First-principles data

## Ba3Au2Zn2As4 [P-3m1], uniaxial strain ε = +1.5% along [1-100]
r²SCAN+D4 results
energy relative to the unstrained structure: 1.482 meV/atom
stress along the uniaxial loading direction (positive for tension): 1.314 GPa